First-principles data

* dissociation of adsorbed SiI3 into SiI2* and I* on Si-terminated t-MoSi2(112) (tetragonal): optB88-vdW//rev-vdW-DF2 (remark: the same calculation in rev-vdW-DF2 missed its lab check) activation barrier from the adsorbed reactant 0.33 eV
* Al(CH3CH(CH2)CH3)3(ad) + NiCl2(ad) → Al(CH3CH(CH2)CH3)3Cl(ad) + NiCl(ad) on NiAl(110) (Al/Ni-terminated): r²SCAN+rVV10//rev-vdW-DF2 (remark: this method puts whole depositions too far uphill) reaction energy (each species adsorbed separately) 0.32 eV
* clean In2O3(111) slab with the bixbyite structure, reaction InCl3(NMe3)2* + 3 H* (on O) → In vacancy holding 3 H + InCl3(NMe3)2(g) at a top In atom (originally bonded to 5 O), 1.78 nm² cell: HSE06-D3(BJ)//r²SCAN+rVV10 (remark: not checked against measurements; a state may be metastable) desorption energy of the etch product 1.69 eV
* TiCl4 adsorption complex on OH-covered amorphous Al2O3, with 7.2 OH groups/nm², coverage 0.90 per nm², intact: r²SCAN+rVV10 (remark: one small patch, and a learned potential made the glass; the surface is metastable, as it has a lower form) deformation energy of the surface 0.68 eV, deformation energy of the adsorbate 1.11 eV, interaction energy of the deformed adsorbate and surface -3.39 eV, nonlocal dispersion term of the adsorption energy -0.58 eV, zero-point energy change on adsorption 0.02 eV, highest harmonic wavenumber of the adsorbate 473 cm-1
* amorphous indium gallium zinc oxide with an atomic ratio of In:Ga:Zn = 1:3:6, Zn atom (bonded to 4 O; 3.31 Å from the defect) at interstitial H (charge -1; as H on metal; nearest metals Zn at 1.7 Å, Zn at 1.7 Å, Zn at 2.9 Å, Ga at 3.0 Å and Zn at 3.3 Å): LAK on r²SCAN geometries (remark: such values missed their lab check; a learned potential made the glass; usually not the lowest form at this charge; includes a lasting rearrangement of the glass) quadrupole coupling C_Q of ⁶⁷Zn 27.8 MHz
* free-standing (101) slab of tetragonal (P42/nmc) HfO2 with 2 cation layers, indexed on a 3.6 × 3.6 × 5.2 Å cell, bare: LDA on r²SCAN+rVV10 geometries (remark: not checked against measurements) surface energy (mean of both faces) 1.4 J/m², energy relative to the bulk monoclinic (P21/c) phase 1100.3 meV per cation, energy of the crystal that it was cut from relative to the bulk monoclinic (P21/c) phase 114.6 meV per cation, magnitude of the difference between its faces' vacuum levels 0.00 eV
* SiH2I2/β-Si3N4(0001) with 6.0 F nm⁻² and 6.0 NH nm⁻², coverage 0.67 per nm², intact: HSE06-D3//r²SCAN+rVV10 (remark: not checked against measurements) adsorption energy (negative if bound) -0.62 eV
* Cl adatoms on the mixed Ru–Si-terminated (110) surface of CsCl-type RuSi, 0.97 nm² cell: r²SCAN+rVV10//rev-vdW-DF2 (remark: not checked against measurements) mean formation energy per adsorbate (8.2 per nm², against Cl2(g)) -1.70 eV, mean formation energy per adsorbate (9.3 per nm², against Cl2(g)) -1.62 eV, mean formation energy per adsorbate (10.3 per nm², against Cl2(g)) -1.48 eV, mean formation energy per adsorbate (12.3 per nm², against Cl2(g)) -1.19 eV
* gaseous [AlMe2(OiPr)]2: PBE0-D3(BJ) Al-C distance (centre to ligand) 1.960 Å, shortest Al-O distance (centre to ligand) 1.854 Å, longest Al-O distance (centre to ligand) 1.857 Å, intrinsic atomic orbital charge on the central Al 1.20 e, Bader charge on the central Al 2.42 e, distance between the two central atoms 2.814 Å
* oxygen vacancy near the a-SiO2/a-InGaZnO4 interface (model 2), 0.4 Å into the amorphous SiO2 from interface 1, at a site bonded to 2 In + 1 Si: TASK (remark: one site in one model; shallow levels aren't counted; includes a wider rearrangement of the stack) stable charge with the Fermi level at the VBM of amorphous InGaZnO4 2 e, stable charge with the Fermi level at the CBM of amorphous InGaZnO4 0.00 e
* hydrogen-passivated silicon (001) 2×1 surface with one buried P atom just under the reaction site, reaction H* + H* → H2(g) (recombinative desorption) at neighbouring atoms of two dimers in one row (Si-H and Si-H), 2.36 nm² cell: HSE06-D3(BJ)//r²SCAN+rVV10 (remark: r2SCAN+rVV10 missed its lab check on barriers; its electronic state is in doubt) activation barrier 1.79 eV, reverse barrier (from the adsorbed products) 0.59 eV
* a-InGaZnO4 at a low density of 4.75 g/cm³, In atom (bonded to 5 O at 2.05 to 2.20 Å), defect-free, quenched sample 5: r²SCAN (remark: such values missed their lab check, which had only other elements; a learned potential made the glass) quadrupole coupling C_Q of ¹¹⁵In 225 MHz, field-gradient asymmetry η 0.61
* surface dissociation step C2H2* + * → CHC* + H* on Ni/Si-terminated NiSi(111): harmonic transition-state theory on RPBE//rev-vdW-DF2 log10 of the forward rate constant in s⁻¹ (200 °C) -6.9, log10 of the forward rate constant in s⁻¹ (300 °C) -3.4, log10 of the forward rate constant in s⁻¹ (400 °C) -0.9, log10 of the backward rate constant in s⁻¹ (300 °C, per site at unit coverages) 2.8, log10 of the reaction probability per collision from the gas (300 °C) -1.7
* reaction Al(C2H5)2(acac)* → Al(C2H5)(acac)* + C2H5* on Al/Rh-terminated RhAl(110), acac: acetylacetonate: RPBE//rev-vdW-DF2 (remark: DFT didn't follow the whole path) energy of the transition state relative to the gas-phase reactant 1.35 eV
* ferroelectric orthorhombic ZrO2, Gd(Zr): r²SCAN distance from the Gd atom to its nearest neighbour, O (charge 0) 2.17 Å, displacement of the Gd atom from the lattice site (charge 0) 0.05 Å
* amorphous SiO2 with 4.1 OH per nm², etch step (*O)SiF3 + HF(g) + HF(g) → *OH + HF(g) + SiF4(g) (HF breaking the last Si-O back bond, with a second HF as the proton's relay; once the site has reacted with 2 HF), at a site where one Si atom starts bonded to F at 1.56, F at 1.57, F at 1.57, O at 1.60 Å, 1.45 nm² cell: transition-state theory on ωB97M-V//r²SCAN+rVV10 (remark: r2SCAN+rVV10 missed its lab check on barriers; a higher saddle may lie on the way; one patch of a glass that a learned potential made; one site of one small amorphous model; the products lie above the transition state; the surface is metastable, as it has a lower form) log10 of the rate constant of crossing the barrier in s⁻¹ (from the adsorbed state, 25 °C) -4.9, log10 of the rate constant of crossing the barrier in s⁻¹ (from the adsorbed state, 250 °C) 1.9, log10 of the rate constant of crossing the barrier in s⁻¹ (from the adsorbed state, 600 °C) 5.4